Simulation summary

At the HISS level, the Mo(Hf) defect in monoclinic HfO₂ (spin-polarized, total moment 2 μB at charge state -2 and 1 μB at charge state -3) (remark: one charge is never the lowest (negative U); one charge would lose its carrier to a band) shows a ΔQ (-2/-3) of 5.07 amu^½ Å and a max. atomic displacement, -2/-3 of 0.39 angstrom.
At the r2SCAN level, Sb on Si's site next to interstitial H in diamond cubic Si (Fd-3m) (net spin 0 μB at charge +2 and 1 μB at charge +1) (remark: one charge is never the lowest (negative U); the pair isn't bound at some charges) shows a ΔQ (+2/+1) of 0.71 amu^½ Å and a max. atomic displacement, +2/+1 of 0.12 angstrom.
At the DD-r2SCAN level, the C(Si) defect in quartz (O₂Si) (P3₂21, #154) (spin-polarized, total moment 1 μB at charge state -1 and 0 μB at charge state -2) (remark: it has rearranged away from the named sites; one charge is never the lowest (negative U); the same atoms are lower as another defect) shows a ΔQ (-1/-2) of 3.31 amu^½ Å and a max. atomic displacement, -1/-2 of 0.34 angstrom.
According to r2SCAN, the Ptᵢ defect in wurtzite GaN (spin-polarized, total moment 1 μB at charge state +1 and 0 μB at charge state 0) has a ΔQ (+1/0) of 1.46 amu^½ Å and a max. atomic displacement, +1/0 of 0.11 angstrom.
According to DD-r2SCAN, a C(Si)-Hᵢ pair in beta-N₄Si₃ (spin-polarized, total moment 0 μB at charge state -1 and 1 μB at charge state -2) (remark: it has rearranged away from the named sites; one charge is never the lowest (negative U)) has a ΔQ (-1/-2) of 3.58 amu^½ Å and a max. atomic displacement, -1/-2 of 0.65 angstrom.
According to HSE06+D3(BJ), an O vacancy near the interface of amorphous HfO2 on monolayer MoS2 (1.1 Å into the amorphous HfO2 from interface 1, at a site bonded to 2 Hf) (remark: one site in one model; one charge is only metastable; the defect moves or rebonds away from this site; not converged with the cell's size; a lower structure may be missing; this method missed its lab check; includes rebonding) has a ΔQ (+2/0) of 50.4 amu^½ Å.
According to r2SCAN, C on N's site in wurtzite AlN (P63mc) (net spin 1 μB at charge 0 and 0 μB at charge -1) (remark: this level is far from its measurements) has a ΔQ (0/-1) of 1.11 amu^½ Å and a max. atomic displacement, 0/-1 of 0.09 angstrom.
At the HSE06 level, a near-interface hydrogen interstitial in HfO₂/SiO₂/strained Si₀.₅Ge₀.₅(001) (lattice-matched in plane to Si) (6.7 Å into the Si0.5Ge0.5 from interface 1, the upper (001) face of Si0.5Ge0.5 against SiO2, bonded to 1 Ge + 1 Si at charge +1, bonded to 1 Si at charge -1) (remark: one site in one model; includes a wider rearrangement of the stack; its depth differs with its charge; this method missed its lab check; includes rebonding) shows a ΔQ (+1/-1) of 24.2 amu^½ Å.
At the HISS level, the Ta(Ge) defect in diamond-cubic Ge (spin-polarized, total moment 1 μB at charge state 0 and 2 μB at charge state -1) shows a ΔQ (0/-1) of 0.98 amu^½ Å and a max. atomic displacement, 0/-1 of 0.03 angstrom.
According to HSE06, vacant O site near the boundary between non-crystalline HfO₂ and non-crystalline InGa₃Zn₂O₈ (within a-HfO₂, 1.0 Å beyond interface 1, first shell of 3 Hf) (remark: one site in one model; one charge is only metastable; includes a wider rearrangement of the stack; a lower structure may be missing; this method missed its lab check; includes rebonding) has a ΔQ (+2/0) of 40.6 amu^½ Å.
At the HISS level, Si on Zr's site in monoclinic ZrO2 (P21/c) (net spin 0 μB at charge 0 and 1 μB at charge -1, in a metastable form at charge -1) shows a ΔQ (0/-1) of 1.92 amu^½ Å and a max. atomic displacement, 0/-1 of 0.23 angstrom.
According to HISS, a Fᵢ-Hᵢ pair in GaInO₄Zn (P2/m, #10) (ordered cations, spin moment of 1 μB in the +1 charge state and 0 μB in the 0 charge state) (remark: the same atoms are lower as another defect) has a ΔQ (+1/0) of 3.25 amu^½ Å and a max. atomic displacement, +1/0 of 0.29 angstrom.
At the HSE06 level, the Siᵢ defect in zinc-blende GeSi (F-43m, #216) (alloy with ordered site occupancy, spin-only moment 0 μ_B at charge state +2, 1 μ_B at charge state +1) (remark: it has rearranged away from the named sites; one charge is never the lowest (negative U)) shows a ΔQ (+2/+1) of 7.53 amu^½ Å and a max. atomic displacement, +2/+1 of 0.72 angstrom.
According to HSE06, interstitial oxygen near the interface between amorphous SiO₂ and the underlying amorphous InGaZnO₄ (1.7 Å into the amorphous InGaZnO4 from interface 2, bonded to 1 O at charge +2, bonded to 1 Ga + 1 In + 1 Zn at charge -2) (remark: one site in one model; one charge is only metastable; the glass itself may hold the carrier; not converged with the cell's size; this method missed its lab check; includes rebonding) has a ΔQ (0/-1) of 19.2 amu^½ Å.
According to HSE06, vacant N site near the junction of Si₄O₅N₂ with the (001) surface of Si (within a-Si₄O₅N₂, 4.1 Å beyond interface 1, first shell of 3 Si) (remark: one site in one model; a metastable level; the defect moves or rebonds away from this site; includes a wider rearrangement of the stack; this method missed its lab check; includes rebonding) has a ΔQ (+1/0) of 13.7 amu^½ Å.
According to r2SCAN, the Ptᵢ defect in 4H-CSi (spin-polarized, total moment 0 μB at charge state +2 and 1 μB at charge state +1) has a ΔQ (+2/+1) of 3.40 amu^½ Å and a max. atomic displacement, +2/+1 of 0.41 angstrom.
According to HSE06, an N DB with two Ga back bonds and one Al back bond near the Si₃N₄/Al₀.₂₅Ga₀.₇₅N interfaces on the polar faces (interface 2 (Si₃N₄ on N-polar Al₀.₂₅Ga₀.₇₅N(000-1)), 1.0 Å into the Al₀.₂₅Ga₀.₇₅N) (remark: one site in one model; the defect moves or rebonds away from this site; this method failed its lab check on Si and SiC; includes rebonding) has a ΔQ (+1/-1) of 5.9 amu^½ Å.